Computed values

Q: What does r2SCAN give for CSi2W2Y2 [C2/m]?
A: The computed energy band gap is 0.0 eV.